Simulation summary

NaCdPO4 (I-4), -1.5% biaxial strain in the (100) plane by r2SCAN → static dielectric constant 5.7
Cs2NaInH6 (#225), at 1.5 GPa by PBEsol+D3(BJ)-ATM → static dielectric constant 9.3